First-principles data

We ran DFT-r2SCAN on the (010) surface of Ti2TaNbO8 (Immm) (9.9 Å film) and found that its magnetic moment is 0.17 μB/atom.
When the (110) tetragonal CrCu<sub>8</sub> surface (I4/mmm) (slab thickness = 10.8 Å) is calculated with r²SCAN+rVV10, the magnetic moment is 0.46 μB/atom.
We ran DFT (LDA) on a 2D slab of monoclinic Ca<sub>2</sub>MnBr<sub>6</sub> (C2/m) (layer number N = 1) and found that its magnetic moment is 0.56 μB/atom.
When the (10-10) hexagonal iron tetraboride surface (P6<sub>3</sub>/mmc) (slab thickness = 9.9 Å) is calculated with BEEF-vdW, the magnetic moment is 0.15 μB/atom.
We ran DFT-PBEsol on the (110) surface of IrCoAl2 (P4/mmm) (6.2 Å film) and found that its magnetic moment is 0.00 μB/atom.
We ran DFT (LDA) on the (100) surface of PuCu2Si2 (I4/mmm) (5.9 Å film) (remark: not the ground state) and found that its magnetic moment is 1.10 μB/atom.
When tetragonal VRu<sub>4</sub>Ge<sub>3</sub> (I4/mmm) is calculated with DFT-HSE06, the magnetic moment is 0.14 μB/atom.
We ran DFT-r2SCAN on orthorhombic CoPtNi<sub>3</sub>Cu<sub>2</sub>Al<sub>7</sub> (Amm2) and found that its magnetic moment is 0.06 μB/atom.